When MnNaRb2O4 [P2_1/m] (temperature: 300 K) is calculated with r²SCAN+U, the lattice thermal conductivity (a) is 0.75 W/(m K), the lattice thermal conductivity (b) is 0.76 W/(m K) and the lattice thermal conductivity (c) is 0.70 W/(m K).